First-principles data

Q: What does PW91 give for CoPt2NiSi4 (space group Pm)?
A: The electronic DOS in a window of about ±0.4 eV centered on the Fermi energy is 0.287 states/eV per atom.

Task: estimate the DFT-PBEsol result for a neutral vacant Ru site (site 3 of 3) in Ru5Pt (space group P-6m2) (under +1.5% of biaxial strain in the (0001) plane, 24-atom cell).
Answer: electronic DOS in a window of about ±0.4 eV centered on the Fermi energy 1.161 states/eV per atom

Task: estimate the rev-vdW-DF2 result for a neutral Se self-interstitial in ZrSSe (space group P63mc) (24-atom cell).
Answer: electronic DOS in a window of about ±0.4 eV centered on the Fermi energy 0.340 states/eV per atom

Task: estimate the rev-vdW-DF2 result for Sb on the S site in iron monosulfide (space group P4/nmm) (6.25% Sb).
Answer: electronic DOS in a window of about ±0.4 eV centered on the Fermi energy 0.667 states/eV per atom